HSE gives a slab model of the (110) surface of AuCu2Zn (~9 Å slab cut parallel to {101} of the tetragonal parent structure, with Ag occupying the outermost Au sites) a work function of 4.57 eV. HSE predicts that the ZrW4Mo5(101) surface [P4/mmm] (12.4 Å thick film) has a work function of 3.89 eV. DFT-LDA predicts that a slab model of the (0001) surface of Al (roughly 14 Å in thickness, outermost Al sites occupied by Ag) has a work function of 4.90 eV. GGA-PBEsol gives the (110) surface of V3P [I-4] (13.1 Å film) a work function of 3.82 eV.